Task: estimate the hybrid DFT (HSE06) result for a vacancy on the Ga site near the interface of Al<sub>2</sub>O<sub>3</sub> and In<sub>0.5</sub>Ga<sub>0.5</sub>As (110) (distance 9.1 Å into In<sub>0.5</sub>Ga<sub>0.5</sub>As from interface 2, (110) lower face of In<sub>0.5</sub>Ga<sub>0.5</sub>As meeting Al<sub>2</sub>O<sub>3</sub>, site coordinated by 4 As) (remark: one site in one model; one charge is only metastable; the defect moves or rebonds away from this site; this method missed its lab check; includes rebonding).
Answer: optical (vertical) defect level for charge +2 → +1, referenced to the valence band edge of In<sub>0.5</sub>Ga<sub>0.5</sub>As 0.23 eV, E<sub>rel</sub> (q: +2 → +1, after the vertical transition) 0.71 eV and configuration-coordinate difference ΔQ between the +2 and +1 charge states 32.1 amu^½ Å